DFT results

YWN3 (R3c), neutral Y-on-W antisite defect, 40-atom cell; DFT-PBEsol; net spin moment of the cell: 1.009 μB; largest spin moment on one atom: 0.086 μB
SrRuFeO6 (11-20) surface (P312), 10.1 Å film; r2SCAN+rVV10; largest spin moment on one atom: 2.850 μB
MgPd7As2Te2 (I4/mmm), Se replacing Te, 1 in 4; DFT-PBEsol; substitution energy: 0.28 eV
TaIr5 (100) surface (Cmmm), 5.8 Å film; r2SCAN+SOC (remark: doubtful: it includes the strain energy of another functional's geometry); surface energy: 3.40 J/m2
ordered Sr0.8Ca0.2Te (I4/mmm); DFT-PBEsol (remark: doubtful); mean electron mass: 0.33 m_e
Hf3Ti3GeSi2 (P-62m); r2SCAN+D3(BJ)-ATM; volume: 17.1 Å³/atom
La2Rh4AgSn3 (C222), Pb replacing Sn (8-fold site), 1 in 9; PET-OMat-S (machine-learned potential); substitution energy: 0.68 eV
ZrPtZn2 (110) surface (F-43m), 4.5 Å film; r2SCAN+SOC; density of states within about 0.2 eV of the Fermi level: 0.761 states/eV per atom